DFT results

compound, case, theory, remark, result
"wz-GaN:Ca,Sn with 25% Ca and 25% Sn as percentages of all cation sites", "zero pressure, one Ga24Ca12Sn12N48 SQS", r2SCAN+rVV10, "not checked against measurements; the gap is narrow, which makes responses unsure", "low-frequency dielectric constant for E ⊥ c, clamped cell 11.60; low-frequency dielectric constant for E ∥ c, clamped cell 12.98"
wurtzite BeO, stress-free, DFT-HSE06, not checked against measurements, "low-frequency dielectric constant for E ⊥ c, clamped cell 6.66; low-frequency dielectric constant for E ∥ c, clamped cell 7.45; ion-clamped dielectric constant perpendicular to c 2.93; ion-clamped dielectric constant parallel to c 2.98"
wurtzite Al0.75Sc0.25N alloyed with Gd at 12.5% of the cation sites, "zero pressure, one Al30Sc12Gd6N48 SQS", r2SCAN+rVV10, -, "low-frequency dielectric constant for E ⊥ c, clamped cell 10.19; low-frequency dielectric constant for E ∥ c, clamped cell 14.27"
selenium-substituted Zn0.67Mg0.33O in the wurtzite structure at an anion-site concentration of 2.08%, "zero pressure, one Zn32Mg16O47Se SQS", DFT (LDA), not checked against measurements, "low-frequency dielectric constant for E ⊥ c, clamped cell 7.76; low-frequency dielectric constant for E ∥ c, clamped cell 8.79"
wurtzite Al0.75Sc0.25N alloyed with In at 16.7% of the cation sites, "zero pressure, one Al28Sc12In8N48 SQS", DFT-r2SCAN, -, "low-frequency dielectric constant for E ⊥ c, clamped cell 9.64; low-frequency dielectric constant for E ∥ c, clamped cell 12.19"
wurtzite GaN with La on 8.33% of the cation sites, "stress-free, one quasi-random Ga44La4N48 cell", DFT-HSE06, not checked against measurements, "low-frequency dielectric constant for E ⊥ c, clamped cell 10.67; low-frequency dielectric constant for E ∥ c, clamped cell 12.05"
wurtzite GaN alloyed with Gd at 8.33% of the cation sites, "(0001) film, in-plane biaxial strain +3%, a single quasi-random Ga44Gd4N48 configuration", DFT-r2SCAN, not checked against measurements, "low-frequency dielectric constant for E ⊥ c, clamped cell 11.41; low-frequency dielectric constant for E ∥ c, clamped cell 12.34"
"Be/O co-substituted wurtzite AlN (2.08% of cation sites Be, 2.08% of anion sites O)", "zero pressure, one Al47BeN47O SQS", DFT-r2SCAN, -, "low-frequency dielectric constant for E ⊥ c, clamped cell 7.78; low-frequency dielectric constant for E ∥ c, clamped cell 9.14"
"wz-GaN:Mg,Mo with 25% Mg and 8.33% Mo as percentages of all cation sites", "zero pressure, one Ga32Mg12Mo4N48 SQS", DFT-r2SCAN, "not checked against measurements; the gap is narrow, which makes responses unsure", "low-frequency dielectric constant for E ⊥ c, clamped cell 12.08; low-frequency dielectric constant for E ∥ c, clamped cell 13.38"
"w-AlN with 16.7% Sc on the cation sublattice, ordered as complete columns parallel to c", "Al40Sc8N48 periodic cell, no epitaxial constraint, relaxed lattice", DFT (LDA), -, "low-frequency dielectric constant for E ⊥ c, clamped cell 9.01; low-frequency dielectric constant for E ∥ c, clamped cell 11.44"
wurtzite AlN with Lu on 33.3% of the cation sites, "(0001) film at +3% biaxial strain, one quasi-random Al32Lu16N48 cell", r2SCAN+rVV10, not checked against measurements, "low-frequency dielectric constant for E ⊥ c, clamped cell 9.88; low-frequency dielectric constant for E ∥ c, clamped cell 14.18"
"wz-Al0.75Sc0.25N:Zn,Hf with 4.17% Zn and 4.17% Hf as percentages of all cation sites", "zero pressure, one Al32Sc12Hf2Zn2N48 SQS", DFT-HSE06, -, "low-frequency dielectric constant for E ⊥ c, clamped cell 9.25; low-frequency dielectric constant for E ∥ c, clamped cell 12.58"